Computed values

Formula; Space group; Method; Mean density of states in a window of roughly ±0.2 eV centred on E_F [states/eV per atom]; ⟨v_F⟩ [10⁵ m/s]
ZrGa2Al; I-4m2; WC; 0.292; 7.035